First-principles data

crystal  symmetry  functional  formation energy [eV per atom]  lab value
Mg₂NaPdPt₂  P4/mmm  r²SCAN  -0.60  -
BH₄K  P4₂/nmc  r²SCAN+rVV10  -0.46  BH4K (Fm-3m): formation enthalpy -227.4 kJ/mol (298 K)
Al₃Au₂Hf₃Ir  P3m1  r²SCAN  -0.72  -
N₂RhZr₂  I4/mmm  PBEsol  -1.61  -
GeO₃Zn  Pmma  r²SCAN  -1.69  -
Cd₈O₁₁Rb₆  P2₁/c  r²SCAN  -1.25  -
NiHg  Pm-3m  r²SCAN  0.23  -
InNa₂Sn  P4/mmm  r²SCAN+rVV10  -0.19  -
Ac₂NNbO₄  Pnma  r²SCAN+rVV10  -3.11  -
CoOsTi₂  Fm-3m  r²SCAN  -0.61  -
TiBrF3  Cmc21  rev-vdW-DF2  -2.87  -
CsGeSbCl6  R3  r²SCAN+rVV10  -1.33  -
rhombohedral As₂Te₃  -  optB86b-vdW  -0.01  As2Te3 (C2/m): formation enthalpy -0.078 eV/atom (298 K)
PaPd₂Ru  P4/mmm  PBEsol  -0.70  -
SBr4  Pmmn  r²SCAN+rVV10  0.02  -
CaO₂  I4/mmm  HSE06  -1.89  formation enthalpy -157.5 kcal/mol
Rb2Ni3Se4  Fmmm  r²SCAN  -0.76  -
RbTiF5  Pmmn  r²SCAN  -3.55  -
BClLi₄N₂  R-3m  r²SCAN  -1.15  -
1T-TaSe2  P-3m1  optB86b-vdW  -0.80  -
HfCu4Be  R3m  r²SCAN  -0.18  -
Ca₄NaPb₁₃Sb₂  P4/m  r²SCAN  -0.37  -
NiPaSn  Pnma  r²SCAN  -0.37  -
LiSr2NTe  P4/mmm  HSE06  -1.05  -
BaFe2Se4  I4/m  r²SCAN  -1.02  -
TaPdAu2  Pmmn  r²SCAN  -0.20  -
HgO₂Sc  R-3m  r²SCAN+rVV10  -2.38  -
LiPt2Be  R-3m  r²SCAN  -0.71  -
HMn₃Ni  P-4m2  r²SCAN  -0.07  -
AuGeSc  P6₃mc  r²SCAN+rVV10  -0.79  -
Br₅Hf₂Se  Amm2  r²SCAN+rVV10  -1.50  -
BiLiSe₂  R-3m  PBEsol  -0.73  -